Relaxed structures from a DFT study of an O vacancy near the interface of HfO2 on Ge(001)

They can include metastable forms and reference structures, such as a clean host or a free molecule. Learned potentials proposed many of the starting structures, and made any amorphous part.

A periodic cell (Ge88H4Hf37O85, charge +1, net moment 1 μB), relaxed in r2SCAN:
214
Lattice="11.3521 0 0 0 11.3521 0 -0.0988 -0.4446 27.7928" pbc="T T T"
Ge 11.099 8.832 0.418
Ge 3.361 4.905 0.474
Ge 8.805 0.038 0.639
Ge 0.682 2.047 0.643
Ge 5.174 3.154 0.625
Ge 8.12 5.556 0.583
Ge 5.845 7.971 0.553
Ge 2.485 0.142 0.692
Ge 9.839 7.055 1.655
Ge 7.128 9.817 1.694
Ge 1.507 4.031 1.84
Ge 4.207 1.341 1.928
Ge 4.162 6.822 1.886
Ge 1.292 9.867 2.031
Ge 10.146 1.387 2.107
Ge 6.936 4.067 2.057
Ge 11.328 5.575 3.079
Ge 8.508 8.426 3.238
Ge 5.69 11.203 3.185
Ge 2.782 8.352 3.257
Ge 2.836 2.712 3.432
Ge 8.524 2.735 3.36
Ge 5.621 5.578 3.445
Ge -0.012 11.217 3.568
Ge 1.361 6.925 4.647
Ge 7.093 1.242 4.686
Ge 9.952 4.228 4.683
Ge 7.092 7.043 4.729
Ge 4.255 9.813 4.652
Ge 4.238 4.123 4.823
Ge 9.87 9.764 4.798
Ge 1.445 1.324 4.867
Ge 5.707 2.689 6.14
Ge 2.787 5.567 6.138
Ge 8.528 5.624 6.138
Ge -0.013 8.342 6.129
Ge 5.664 8.441 6.145
Ge -0.011 2.79 6.173
Ge 2.892 11.223 6.181
Ge 8.479 11.225 6.167
Ge 9.905 1.328 7.541
Ge 7.11 4.153 7.522
Ge 4.221 6.995 7.524
Ge 1.414 9.784 7.521
Ge 4.311 1.306 7.597
Ge 1.418 4.188 7.603
Ge 9.937 6.997 7.607
Ge 7.091 9.834 7.595
Ge -0.008 -0.124 8.928
Ge 5.657 5.572 8.935
Ge 5.725 -0.095 9.03
Ge 2.874 2.759 8.987
Ge 8.528 2.773 8.977
Ge 0.004 5.594 9.03
Ge 2.812 8.39 8.977
Ge 8.537 8.449 9.029
Ge 1.412 1.307 10.297
Ge 7.079 6.989 10.341
Ge 4.265 9.801 10.332
Ge 7.156 1.351 10.414
Ge 4.273 4.198 10.436
Ge 9.96 4.158 10.408
Ge 1.389 7.031 10.456
Ge 9.973 9.873 10.473
Ge 2.844 -0.099 11.685
Ge 0.041 2.685 11.782
Ge 5.725 2.751 11.83
Ge 8.533 5.634 11.776
Ge 5.646 8.382 11.773
Ge 8.618 0.02 11.904
Ge 2.77 5.579 11.87
Ge 0.034 8.469 11.968
Ge 4.189 1.331 13.096
Ge 7.064 9.919 13.079
Ge 1.342 4.132 13.246
Ge 7.298 4.068 13.193
Ge 4.196 6.997 13.244
Ge 9.928 6.989 13.325
Ge 1.549 9.95 13.274
Ge 10.099 1.376 13.414
Ge 5.886 5.648 14.324
Ge 5.52 -0.153 14.454
Ge 10.874 5.105 14.533
Ge 8.216 8.344 14.521
Ge 2.726 2.596 14.592
Ge 9.175 3.301 14.675
O 6.794 7.214 14.72
Ge 3.21 8.776 14.654
Ge 0.446 0.179 14.842
O 4.401 10.035 15.269
O 1.66 1.403 15.535
H 6.3 0.563 15.561
O 3.884 3.248 15.667
H -0.016 5.395 15.948
O 5.836 5.262 16.05
O 2.542 8.521 16.221
O 8.082 8.797 16.236
O 11.049 10.777 16.191
O 3.003 5.78 16.252
O 8.823 3.022 16.397
O 8.467 5.931 16.701
Hf 6.596 7.131 16.887
O -0.033 7.945 17.049
O 4.952 8.076 17.209
Hf 4.047 4.491 17.337
O 4.285 0.652 17.425
Hf 1.852 6.946 17.42
O 8.021 0.601 17.489
O 5.8 3.07 17.492
Hf 7.518 4.185 17.524
Hf 4.074 9.832 17.641
O 2.111 10.64 17.567
O 2.326 3.307 17.828
Hf 2.359 1.255 17.915
O 0.263 5.669 17.883
Hf 0.287 9.76 17.942
Hf 8.094 9.899 18.048
O 6.122 10.358 17.956
Hf 6.164 1.171 18.069
Hf 9.839 6.749 18.203
Hf 9.687 1.599 18.45
O 5.846 5.661 18.392
O 0.43 1.307 18.539
O 7.63 7.764 18.534
O 9.888 10.866 18.535
O 2.848 5.628 18.78
O 1.97 8.38 18.875
O 8.013 2.759 19.01
O 10.447 3.535 18.973
O 8.299 5.303 19.013
O 9.963 8.607 19.041
Hf 1.004 4.215 19.094
O 4.107 9.908 19.665
O 2.771 1.04 19.887
O 4.19 3.655 19.934
O 5.753 0.896 19.985
Hf 6.787 6.477 19.984
O 0.558 10.294 20.007
O 10.206 6.179 20.128
O 7.833 10.185 20.07
O 9.968 1.245 20.491
Hf 9.15 4.165 20.496
O 6.003 8.19 20.614
Hf 9.785 9.926 20.633
O 1.176 2.905 20.654
O 1.307 5.4 20.838
Hf 3.421 5.399 20.785
Hf 2.458 9.133 20.758
Hf 0.85 0.9 20.855
Hf 5.857 10.258 20.866
Hf 4.354 2.015 20.992
O 3.329 7.356 21.259
O 7.822 5.457 21.407
O 5.354 5.779 21.483
O 9.381 8.363 21.876
O 8.181 3.034 22.044
O 10.501 4.471 21.97
Hf 10.919 6.628 21.958
O 0.803 8.321 22.013
O 4.09 9.519 22.131
O 1.877 10.862 22.092
O 10.617 10.917 22.257
O 7.886 0.108 22.424
O 5.225 0.326 22.396
Hf 9.293 1.398 22.427
Hf 1.032 3.911 22.435
Hf 5.062 7.728 22.444
O 2.982 1.83 22.481
O 5.334 3.059 22.544
O 3.04 4.47 22.539
O 0.097 1.958 22.778
Hf 6.731 4.474 22.824
O 6.625 9.207 22.811
Hf 0.539 9.789 23.422
Hf 3.479 -0.047 23.465
O 0.829 5.806 23.475
O 9.592 6.48 23.535
O 6.744 6.679 23.45
Hf 8.344 8.184 23.681
Hf 6.57 -0.246 23.97
Hf 3.811 3.187 24.002
O 2.34 9.771 24.336
O 4.519 7.472 24.39
O 1.625 3.472 24.5
O 10.288 9.024 24.475
O 9.459 1.122 24.558
O 7.712 4.271 24.6
O 5.146 4.697 24.646
O 4.863 10.332 24.762
O 3.611 1.432 24.868
O 6.825 1.552 24.868
Hf 0.18 2.029 24.874
O 10.08 3.455 24.884
O 7.977 9.926 24.915
O 0.244 -0.069 24.954
Hf 9.408 5.441 25.216
Hf 5.992 6.385 25.341
Hf 1.474 5.695 25.38
O 8.045 6.98 25.548
Hf 8.318 2.511 25.643
Hf 9.741 10.648 25.579
Hf 3.563 8.885 25.671
O 2.16 7.446 25.839
O 11.091 5.763 26.23
O 2.845 4.715 26.593
O 5.173 7.877 26.72
O -0.016 1.993 26.853
H 0.36 8.033 26.916
O 8.574 0.606 26.962
H 5.601 2.307 27.029
O 8.586 4.157 27.007
O 3.056 10.074 27.207
O 6.621 6.05 27.64
O 9.912 9.789 27.552

A periodic cell (Ge88H4Hf37O85, charge +1, net moment 1 μB), relaxed in r2SCAN:
214
Lattice="11.3521 0 0 0 11.3521 0 -0.0988 -0.4446 27.7928" pbc="T T T"
Ge 10.709 3.233 0.546
Ge 5.908 7.855 0.527
Ge 11.19 9.036 0.541
Ge 8.652 0.098 0.622
Ge 3.244 5.011 0.592
Ge 4.91 3.146 0.778
Ge 8.211 5.47 0.778
Ge 9.818 7.219 1.733
Ge 6.973 9.874 1.667
Ge 1.617 10.392 1.742
Ge 3.685 1.141 1.753
Ge 1.209 4.339 1.83
Ge 4.086 6.948 1.912
Ge 9.811 1.57 2.14
Ge 6.746 4.091 2.141
Ge 5.444 -0.04 3.103
Ge 11.199 5.801 3.239
Ge 8.381 8.549 3.241
Ge 2.681 8.6 3.172
Ge 2.542 2.757 3.282
Ge -0.012 0.049 3.351
Ge 8.284 2.819 3.523
Ge 5.489 5.684 3.483
Ge 6.844 1.286 4.719
Ge 4.011 4.181 4.721
Ge 9.804 4.342 4.736
Ge 1.301 7.16 4.659
Ge 4.155 9.905 4.673
Ge 9.819 9.957 4.672
Ge 6.979 7.149 4.751
Ge 1.257 1.46 4.87
Ge 2.747 -0.015 6.145
Ge 8.361 -0.038 6.118
Ge 5.482 2.777 6.118
Ge 2.663 5.681 6.099
Ge 11.226 8.53 6.101
Ge 11.189 2.898 6.208
Ge 8.389 5.732 6.17
Ge 5.55 8.536 6.164
Ge 9.757 1.414 7.549
Ge 6.947 4.229 7.505
Ge 4.108 7.066 7.525
Ge 1.298 9.91 7.536
Ge 4.15 1.389 7.609
Ge 1.303 4.297 7.6
Ge 9.838 7.124 7.585
Ge 7.003 9.915 7.595
Ge 11.217 -0.026 8.931
Ge 5.53 5.64 8.934
Ge 5.605 -0.016 9.01
Ge 2.743 2.846 8.99
Ge 8.378 2.852 8.967
Ge 11.24 5.698 9.012
Ge 2.692 8.47 8.958
Ge 8.438 8.531 9.03
Ge 1.296 1.386 10.315
Ge 6.982 7.044 10.331
Ge 4.149 9.868 10.336
Ge 7.032 1.418 10.424
Ge 9.852 4.231 10.398
Ge 4.164 4.257 10.449
Ge 1.282 7.105 10.463
Ge 9.874 9.947 10.484
Ge 2.718 -0.046 11.689
Ge 5.556 8.435 11.741
Ge 5.616 2.808 11.843
Ge 11.293 2.762 11.786
Ge 8.424 5.682 11.764
Ge 8.516 0.087 11.893
Ge 2.663 5.632 11.855
Ge 11.281 8.531 11.97
Ge 4.076 1.375 13.113
Ge 6.986 9.953 13.069
Ge 7.22 4.103 13.219
Ge 4.132 7.018 13.212
Ge 1.26 4.189 13.279
Ge 9.823 7.035 13.313
Ge 1.439 9.992 13.324
Ge 10.018 1.413 13.42
Ge 5.807 5.678 14.322
Ge 5.43 -0.136 14.417
Ge 10.773 5.159 14.527
Ge 8.13 8.385 14.52
Ge 2.628 2.62 14.622
Ge 3.137 8.774 14.597
Ge 9.124 3.318 14.681
O 6.723 7.234 14.752
Ge 0.305 0.2 14.893
O 4.363 10.002 15.259
H 6.222 0.557 15.547
O 1.552 1.42 15.585
O 3.77 3.104 15.821
H 11.238 5.474 15.932
O 5.756 5.267 16.058
O 2.557 8.48 16.215
O 2.96 5.706 16.281
O 8.009 8.798 16.266
O 10.908 10.909 16.327
O 8.856 2.979 16.439
O 8.438 5.893 16.716
Hf 6.585 7.099 16.891
O 11.283 7.969 17.074
O 4.266 0.539 17.337
O 4.931 8.014 17.266
Hf 4.033 4.459 17.367
Hf 1.825 6.92 17.409
O 8.005 0.514 17.46
O 5.838 3.024 17.473
Hf 7.551 4.155 17.537
Hf 3.982 9.757 17.524
O 2.055 10.604 17.538
Hf 2.359 1.247 17.805
Hf 6.132 1.101 17.926
O 2.279 3.293 17.924
O 0.265 5.675 17.907
Hf 0.229 9.778 17.998
Hf 8.128 9.853 18.103
Hf 9.832 6.762 18.22
O 6.086 10.25 18.203
Hf 9.71 1.595 18.397
O 5.898 5.589 18.419
O 7.667 7.688 18.545
O 0.478 1.195 18.607
O 9.841 10.917 18.729
O 2.854 5.63 18.821
O 10.523 3.5 18.937
O 1.912 8.307 18.893
O 8.092 2.721 19.039
O 8.382 5.239 19.033
O 9.891 8.647 19.049
Hf 1.018 4.255 19.161
O 3.956 9.86 19.564
O 5.741 0.949 19.85
O 2.841 1.06 19.815
O 4.259 3.68 19.872
Hf 6.854 6.386 19.982
O 0.574 10.213 20.03
O 10.274 6.172 20.139
O 7.793 10.119 20.105
O 10.076 1.459 20.544
Hf 9.214 4.048 20.499
Hf 5.75 10.177 20.5
O 6.042 8.12 20.566
O 1.287 2.893 20.704
Hf 2.446 9.027 20.735
Hf 0.926 0.854 20.752
Hf 3.479 5.376 20.809
Hf 9.712 9.959 20.772
Hf 4.407 2.032 20.891
O 1.37 5.418 20.938
O 3.418 7.311 21.296
O 7.868 5.321 21.408
O 5.428 5.719 21.522
Hf 11.035 6.572 21.942
O 9.513 8.319 21.918
O 10.583 4.394 21.95
O 4.249 9.47 22.044
O 2.034 10.796 22.003
O 0.912 8.256 22.088
O 5.472 0.21 22.216
O 8.273 2.983 22.199
O 10.857 10.965 22.223
O 8.363 -0.132 22.326
Hf 5.217 7.661 22.44
Hf 9.53 1.44 22.486
O 3.191 1.684 22.529
O 5.431 3.004 22.485
Hf 1.105 3.855 22.503
O 3.134 4.329 22.53
O 0.218 1.952 22.884
Hf 6.826 4.384 22.886
O 6.809 9.024 22.892
Hf 3.697 -0.206 23.265
Hf 0.684 9.795 23.425
O 9.714 6.391 23.528
O 6.886 6.538 23.484
O 0.9 5.693 23.557
Hf 6.87 -0.357 23.684
Hf 8.482 8.112 23.748
Hf 3.939 3.076 23.976
O 2.546 9.696 24.24
O 4.625 7.324 24.35
O 10.447 9.004 24.48
O 9.642 1.033 24.608
O 7.056 1.49 24.568
O 1.797 3.337 24.564
O 5.233 4.564 24.59
O 5.125 10.326 24.692
O 3.872 1.216 24.933
O 10.123 3.384 24.874
O 7.74 4.304 24.93
O 8.14 9.897 24.913
O 0.426 -0.116 25.02
Hf 0.309 1.947 24.979
Hf 9.554 5.394 25.191
Hf 6.171 6.215 25.371
Hf 1.565 5.66 25.459
Hf 8.421 2.362 25.639
O 8.214 6.941 25.564
Hf 3.655 8.685 25.611
Hf 9.88 10.579 25.642
O 2.167 7.448 25.923
Ge 4.848 0.116 26.312
O 11.18 5.626 26.307
O 2.92 4.745 26.646
O 5.278 7.672 26.653
O 8.526 0.625 26.894
O 11.24 1.959 26.934
H 0.157 8.1 26.949
O 3.687 10.184 26.907
H 5.365 2.722 27.121
O 9.054 3.732 27.49
O 6.774 5.907 27.605
O 9.876 9.905 27.632

A periodic cell (Ge88H4Hf37O85), relaxed in r2SCAN:
214
Lattice="11.3521 0 0 0 11.3521 0 -0.0988 -0.4446 27.7928" pbc="T T T"
Ge 10.986 3.229 0.328
Ge 11.032 8.828 0.411
Ge 5.147 3.298 0.636
Ge 3.261 4.983 0.565
Ge 8.083 5.588 0.592
Ge 5.811 8.051 0.551
Ge 8.849 0.141 0.705
Ge 2.806 11.213 0.783
Ge 9.802 7.074 1.697
Ge 7.108 9.906 1.676
Ge 4.214 1.486 1.942
Ge 1.367 4.069 1.887
Ge 4.128 6.908 1.901
Ge 1.191 9.885 2.024
Ge 10.2 1.615 2.095
Ge 6.921 4.121 2.105
Ge 11.325 5.666 3.156
Ge 8.454 8.49 3.237
Ge 5.657 11.254 3.201
Ge 2.755 8.424 3.292
Ge 2.749 2.768 3.425
Ge 8.484 2.758 3.403
Ge 11.299 -0.02 3.521
Ge 5.588 5.652 3.457
Ge 7.034 1.32 4.729
Ge 9.898 4.298 4.708
Ge 1.308 7.025 4.708
Ge 4.214 9.886 4.685
Ge 4.188 4.178 4.813
Ge 7.059 7.104 4.752
Ge 9.846 9.843 4.774
Ge 1.409 1.369 4.887
Ge 2.752 5.625 6.143
Ge 2.849 -0.067 6.212
Ge 8.441 -0.073 6.165
Ge 5.646 2.757 6.165
Ge 11.298 2.846 6.175
Ge 8.486 5.686 6.165
Ge 11.29 8.438 6.16
Ge 5.63 8.496 6.161
Ge 7.069 4.206 7.548
Ge 4.184 7.043 7.543
Ge 4.271 1.361 7.629
Ge 9.869 1.382 7.555
Ge 1.381 4.236 7.613
Ge 9.904 7.059 7.629
Ge 1.377 9.848 7.561
Ge 7.063 9.885 7.61
Ge 11.303 -0.066 8.945
Ge 5.617 5.617 8.947
Ge 5.69 -0.054 9.04
Ge 2.832 2.807 8.999
Ge 8.491 2.819 8.988
Ge -0.029 5.64 9.034
Ge 2.775 8.431 8.988
Ge 8.504 8.498 9.041
Ge 1.382 1.349 10.323
Ge 7.121 1.389 10.43
Ge 9.936 4.198 10.426
Ge 7.045 7.032 10.353
Ge 4.227 9.84 10.354
Ge 4.235 4.237 10.454
Ge 1.356 7.068 10.475
Ge 9.942 9.918 10.493
Ge 2.806 -0.071 11.694
Ge 0.015 2.724 11.791
Ge 5.689 2.783 11.83
Ge 8.503 5.674 11.764
Ge 5.614 8.411 11.773
Ge 8.587 0.059 11.909
Ge 2.733 5.608 11.875
Ge 0.001 8.504 11.974
Ge 4.149 1.363 13.112
Ge 7.039 9.943 13.086
Ge 7.278 4.096 13.185
Ge 1.316 4.161 13.275
Ge 4.179 7.006 13.252
Ge 9.892 7.022 13.33
Ge 1.522 9.969 13.307
Ge 10.086 1.392 13.426
Ge 5.869 5.655 14.312
Ge 5.486 -0.139 14.441
Ge 10.829 5.13 14.524
Ge 8.187 8.371 14.525
Ge 2.688 2.61 14.607
Ge 9.155 3.312 14.645
Ge 3.185 8.77 14.643
O 6.775 7.223 14.725
Ge 0.4 0.182 14.861
O 4.383 10.032 15.27
H 6.269 0.556 15.566
O 1.626 1.407 15.561
O 3.843 3.196 15.733
H 11.287 5.419 15.938
O 5.824 5.252 16.043
O 2.56 8.5 16.239
O 11.009 10.808 16.24
O 2.991 5.755 16.271
O 8.036 8.806 16.255
O 8.806 3.003 16.372
O 8.466 5.918 16.701
Hf 6.602 7.108 16.874
O 11.29 7.941 17.06
O 4.978 8.078 17.208
O 4.294 0.596 17.389
Hf 4.037 4.473 17.357
Hf 1.825 6.925 17.422
O 8.008 0.528 17.468
O 5.803 3.052 17.487
Hf 7.528 4.163 17.501
Hf 4.04 9.811 17.586
O 2.093 10.612 17.566
Hf 2.354 1.241 17.878
O 2.305 3.294 17.87
O 0.251 5.652 17.893
Hf 6.168 1.152 18.023
Hf 0.265 9.75 17.971
Hf 8.099 9.855 18.099
Hf 9.831 6.741 18.221
O 6.096 10.302 18.198
Hf 9.7 1.559 18.442
O 5.852 5.635 18.388
O 0.445 1.241 18.548
O 7.652 7.719 18.537
O 9.869 10.847 18.597
O 2.832 5.625 18.799
O 1.902 8.328 18.899
O 8.034 2.711 18.973
O 10.47 3.486 18.963
O 8.318 5.254 19.005
Hf 1.002 4.218 19.127
O 9.937 8.599 19.076
O 3.994 9.879 19.617
O 5.745 0.936 19.933
O 2.795 1.044 19.855
O 4.205 3.668 19.899
Hf 6.804 6.428 19.968
O 0.56 10.257 20.026
O 10.227 6.138 20.139
O 7.827 10.162 20.116
O 10.022 1.241 20.507
Hf 9.173 4.107 20.485
O 6 8.157 20.563
O 1.187 2.88 20.672
Hf 9.761 9.932 20.7
Hf 5.766 10.222 20.652
Hf 0.889 0.862 20.847
Hf 3.429 5.386 20.798
Hf 2.426 9.072 20.77
O 1.316 5.382 20.881
Hf 4.369 2.029 20.954
O 3.351 7.326 21.281
O 7.852 5.413 21.394
O 5.381 5.759 21.467
O 9.432 8.33 21.905
O 8.189 2.946 21.955
O 10.509 4.402 21.99
Hf 10.936 6.581 21.976
O 0.835 8.269 22.07
O 4.145 9.487 22.081
O 1.935 10.811 22.073
O 5.319 0.269 22.304
O 10.722 10.919 22.264
Hf 5.134 7.698 22.422
O 8.113 -0.021 22.473
Hf 9.393 1.404 22.46
O 3.03 1.785 22.464
O 5.366 3.031 22.518
Hf 1.06 3.862 22.473
O 3.077 4.423 22.539
Hf 6.79 4.417 22.807
O 6.701 9.09 22.841
O 0.148 1.944 22.857
Hf 3.56 -0.089 23.398
O 0.832 5.735 23.498
O 6.774 6.588 23.471
Hf 0.574 9.773 23.455
O 9.62 6.428 23.561
Hf 8.388 8.135 23.712
Hf 6.646 -0.329 23.872
Hf 3.868 3.136 23.998
O 7.938 4.088 24.424
O 4.526 7.38 24.359
O 2.39 9.819 24.36
O 1.716 3.434 24.533
O 10.308 9.002 24.488
O 9.533 1.134 24.597
O 5.273 4.594 24.697
O 4.924 10.26 24.689
O 3.705 1.372 24.829
O 6.883 1.459 24.812
O 0.261 -0.135 24.989
Hf 0.301 1.966 25.004
O 7.996 9.877 24.955
O 10.241 3.38 25.256
Hf 9.431 5.377 25.25
Hf 1.482 5.703 25.401
Hf 6.021 6.339 25.365
O 8.06 6.905 25.565
Hf 3.645 8.817 25.577
Hf 9.745 10.628 25.6
Hf 8.313 2.44 25.673
O 2.143 7.485 25.763
O 11.101 5.805 26.254
O 2.829 4.802 26.662
O 5.215 7.852 26.666
O 8.319 4.271 26.887
H 0.321 8.066 26.915
O 8.601 0.641 26.969
O 0.475 1.743 26.987
H 5.554 2.406 27.045
O 3.425 9.831 27.357
O 9.89 9.823 27.586
O 6.592 6.115 27.711

A periodic cell (Ge88H4Hf37O85, charge -1, net moment 1 μB), relaxed in r2SCAN:
214
Lattice="11.3521 0 0 0 11.3521 0 -0.0988 -0.4446 27.7928" pbc="T T T"
Ge 11.055 8.833 0.425
Ge 3.338 4.886 0.467
Ge 8.771 0.044 0.639
Ge 5.13 3.132 0.615
Ge 8.082 5.55 0.589
Ge 5.809 7.96 0.563
Ge 2.449 0.133 0.706
Ge 0.657 2.037 0.658
Ge 9.802 7.051 1.664
Ge 7.094 9.813 1.701
Ge 1.484 4.025 1.843
Ge 4.176 1.33 1.94
Ge 4.126 6.794 1.889
Ge 1.255 9.852 2.038
Ge 10.115 1.379 2.115
Ge 6.89 4.05 2.052
Ge 11.301 5.573 3.082
Ge 8.479 8.427 3.249
Ge 5.66 11.195 3.2
Ge 2.759 8.344 3.25
Ge 2.812 2.712 3.444
Ge 8.495 2.739 3.357
Ge 5.595 5.57 3.449
Ge 11.314 11.212 3.576
Ge 7.069 1.241 4.697
Ge 9.924 4.226 4.686
Ge 1.338 6.922 4.656
Ge 7.063 7.038 4.741
Ge 4.218 9.799 4.661
Ge 4.216 4.121 4.843
Ge 9.846 9.76 4.819
Ge 1.417 1.321 4.881
Ge 8.51 5.628 6.14
Ge 11.322 8.342 6.14
Ge 5.64 8.444 6.148
Ge 5.687 2.688 6.154
Ge 11.319 2.792 6.178
Ge 2.766 5.566 6.15
Ge 2.873 11.227 6.184
Ge 8.458 11.229 6.179
Ge 7.093 4.158 7.539
Ge 4.202 6.998 7.541
Ge 1.397 9.792 7.537
Ge 4.287 1.301 7.615
Ge 9.889 1.331 7.562
Ge 1.395 4.182 7.621
Ge 9.919 6.994 7.623
Ge 7.066 9.832 7.611
Ge -0.017 -0.111 8.936
Ge 5.646 5.581 8.941
Ge 5.711 -0.089 9.037
Ge 2.871 2.774 8.987
Ge 8.514 2.782 8.986
Ge -0.005 5.6 9.035
Ge 2.799 8.398 8.982
Ge 8.534 8.463 9.025
Ge 1.408 1.32 10.312
Ge 7.138 1.363 10.432
Ge 9.953 4.165 10.428
Ge 7.073 7.003 10.352
Ge 4.247 9.813 10.354
Ge 4.264 4.208 10.455
Ge 1.375 7.041 10.473
Ge 9.963 9.884 10.489
Ge 2.836 -0.085 11.689
Ge 0.038 2.7 11.786
Ge 5.729 2.773 11.84
Ge 8.533 5.65 11.774
Ge 5.644 8.396 11.77
Ge 8.622 0.048 11.899
Ge 2.769 5.603 11.865
Ge 0.037 8.496 11.971
Ge 4.18 1.349 13.108
Ge 7.064 9.943 13.081
Ge 7.312 4.081 13.223
Ge 1.346 4.151 13.251
Ge 4.195 7.009 13.258
Ge 9.925 7.013 13.329
Ge 1.553 9.969 13.308
Ge 10.101 1.392 13.441
Ge 5.897 5.668 14.312
Ge 5.525 -0.129 14.449
Ge 10.881 5.132 14.521
Ge 8.22 8.376 14.516
Ge 2.725 2.62 14.59
Ge 3.227 8.8 14.648
Ge 9.2 3.32 14.697
O 6.788 7.247 14.733
Ge 0.442 0.206 14.842
O 4.423 10.055 15.303
H 6.299 0.59 15.565
O 1.661 1.433 15.57
O 3.868 3.253 15.705
H 0.018 5.447 15.919
O 5.836 5.287 16.054
O 2.571 8.548 16.238
O 8.069 8.822 16.249
O 11.037 10.837 16.219
O 2.995 5.802 16.259
O 8.865 3.036 16.445
O 8.464 5.953 16.708
Hf 6.594 7.152 16.877
O -0.042 7.979 17.046
Hf 4.043 4.516 17.332
O 4.953 8.082 17.251
O 4.269 0.664 17.416
Hf 1.843 6.977 17.416
O 8.002 0.616 17.484
O 5.808 3.087 17.493
Hf 7.523 4.205 17.516
Hf 4.052 9.842 17.611
O 2.095 10.656 17.58
O 2.313 3.337 17.848
Hf 2.339 1.283 17.87
O 0.255 5.708 17.9
Hf 0.263 9.795 17.939
Hf 6.142 1.182 18.047
O 6.104 10.365 18.004
Hf 8.081 9.917 18.052
Hf 9.829 6.777 18.203
Hf 9.675 1.633 18.424
O 5.84 5.671 18.4
O 0.423 1.321 18.547
O 7.63 7.776 18.54
O 9.863 10.901 18.557
O 2.839 5.659 18.788
O 1.946 8.39 18.886
O 8.019 2.782 19.024
O 10.449 3.561 18.973
O 8.296 5.318 19.012
O 9.948 8.639 19.04
Hf 0.998 4.252 19.1
O 4.069 9.932 19.651
O 2.763 1.078 19.865
O 4.186 3.688 19.934
O 5.737 0.928 19.968
Hf 6.779 6.493 19.975
O 0.544 10.314 20.006
O 10.192 6.206 20.133
O 7.816 10.2 20.08
O 9.969 1.295 20.491
Hf 9.14 4.173 20.49
O 5.981 8.206 20.598
Hf 9.765 9.953 20.64
O 1.175 2.936 20.656
Hf 0.849 0.927 20.829
O 1.295 5.432 20.849
Hf 3.41 5.427 20.787
Hf 2.438 9.15 20.752
Hf 5.815 10.272 20.812
Hf 4.338 2.04 20.974
O 3.318 7.379 21.27
O 7.809 5.467 21.402
O 5.343 5.802 21.488
O 9.374 8.38 21.878
O 8.169 3.051 22.049
O 10.49 4.484 21.968
Hf 10.909 6.644 21.96
O 0.791 8.338 22.018
O 4.089 9.542 22.116
O 1.873 10.882 22.078
O 10.617 10.94 22.253
O 7.92 0.116 22.432
O 5.231 0.34 22.371
Hf 9.305 1.43 22.426
Hf 1.022 3.929 22.44
Hf 5.063 7.75 22.443
O 2.98 1.844 22.473
O 5.324 3.078 22.539
O 3.03 4.486 22.537
O 0.097 1.976 22.782
Hf 6.722 4.491 22.824
O 6.626 9.213 22.805
Hf 3.482 -0.033 23.447
Hf 0.532 9.815 23.419
O 0.82 5.818 23.477
O 9.583 6.489 23.541
O 6.738 6.692 23.452
Hf 8.335 8.197 23.682
Hf 6.572 -0.237 23.943
Hf 3.804 3.203 23.997
O 2.339 9.793 24.32
O 4.514 7.492 24.385
O 1.618 3.482 24.497
O 10.281 9.042 24.469
O 9.461 1.138 24.562
O 7.701 4.284 24.599
O 5.135 4.714 24.644
O 4.862 10.347 24.748
O 6.824 1.561 24.847
O 3.615 1.444 24.854
Hf 0.172 2.043 24.885
O 10.069 3.469 24.886
O 7.969 9.939 24.913
O 0.238 -0.057 24.956
Hf 9.391 5.452 25.226
Hf 5.979 6.402 25.348
Hf 1.467 5.711 25.382
O 8.034 6.997 25.549
Hf 8.309 2.514 25.646
Hf 9.731 10.661 25.583
Hf 3.554 8.908 25.67
O 2.151 7.467 25.821
O 11.081 5.771 26.227
O 2.828 4.724 26.581
O 5.148 7.885 26.722
O -0.02 1.999 26.855
H 0.303 8.041 26.914
O 8.555 0.623 26.956
H 5.559 2.29 27.017
O 8.568 4.164 27.003
O 3.028 10.092 27.195
O 9.876 9.798 27.54
O 6.594 6.051 27.619
